Q: What does PBEsol on HSE06 geometries give for the V(Zn)-W(In) complex in indium gallium zinc oxide (InGaZnO4) (P2/m, no. 10) (Ga and Zn ordered in rows, charge +2, spin 1/2, on the In site with 6 O at a mean 2.19 Å, about C1 symmetry, nucleus: Ga with 4 O at 1.85 to 1.88 Å, 2.54 Å from the atom with the most spin) (remark: not fully relaxed; the isotropic part lacks core polarization)?
A: The ⁶⁹Ga isotropic hyperfine coupling is -35.9 MHz and the dipolar hyperfine coupling T(⁶⁹Ga) (A∥ = A_iso + 2T) is 0.52 MHz.

Task: estimate the r²SCAN+rVV10 result for the reaction C-H* + RuO4 → C-(RuO4·H)* at a full inhibitor layer of butanoic acid (bound by nPrCOOH + OH* → C4H7O2* + H2O; 0.7 per nm²) on methylated amorphous SiO2 with 2.8 Si-CH3/nm² and 1.4 OH/nm² (model of SiOCH) (1.45 nm² of surface per supercell) (remark: one patch of a glass that a learned potential made; the slab may have a lower form).
Answer: reacting H···O separation at the transition state 1.13 angstrom, reacting O···C separation at the transition state 2.29 angstrom and reacting C···H separation at the transition state 1.47 angstrom